Calculated properties

When a substitutional boron impurity complexed with the chromium interstitial (B_Si–Cr_i) in silicon (charge 0, spin 5/2, about C3v symmetry, nucleus: Si with 4 Si at 2.34 to 2.36 Å, 4.81 Å from the atom with the most spin, mean of 3 alike) is calculated with HSE06 (remark: the isotropic part lacks core polarization), the ²⁹Si Fermi contact term is -4.43 MHz and the ²⁹Si anisotropic HFCC A_aniso (A∥ = A_iso + 2A_aniso) is -0.30 MHz.